Simulation summary

According to r2SCAN meta-GGA, NaHSO4 (space group P21/c) has a mean phonon frequency (Na) of 171 cm-1, a mean phonon frequency (H) of 1661 cm-1, a mean phonon frequency (S) of 677 cm-1 and a mean phonon frequency (O) of 504 cm-1.